Q: What does r2SCAN+rVV10 give for lone zirconium atom on a free-standing one-layer GaSe membrane with one missing Se atom in the top face (as adsorbed, bottom-side approach) (remark: this method missed its lab check)?
A: The z coordinate relative to the sheet's mid-plane is -3.95 Å.

Q: What does r2SCAN+rVV10 give for one Ar atom on free-standing monolayer 1H-MoSe2 with one Se vacancy in the upper face (in its physisorption well on the way out below)?
A: The signed height above the sheet's mid-plane is -4.99 Å, the distance to the defect center projected onto the sheet plane is 1.99 Å, the Bader charge on Ar is -0.01 e, the distance from the guest Ar to the nearest Se atom in the sheet is 3.85 Å, the maximal single-atom displacement in the host sheet is 0.00 Å and the total spin magnetic moment is 0.00 Bohr magnetons.